DFT results

monoclinic FrNb3O8 (space group P2_1/m), temperature: 300 / HSE06 / phonon thermal conductivity along c at 300 K from Boltzmann transport calculations with the HSE06 hybrid functional: 1.20 W/m·K
cubic ZrAuTl (space group F-43m), temperature: 300 / HSE06 / phonon thermal conductivity along c at 300 K from Boltzmann transport calculations with the HSE06 hybrid functional: 9.48 W/m·K
rhombohedral Ba3Lu2Y2O9 (space group R3), temperature: 300 / HSE06 / phonon thermal conductivity along c at 300 K from Boltzmann transport calculations with the HSE06 hybrid functional: 1.72 W/m·K
triclinic HgBe4I10 (space group P1), temperature: 300 / HSE06 / phonon thermal conductivity along c at 300 K from Boltzmann transport calculations with the HSE06 hybrid functional: 0.27 W/m·K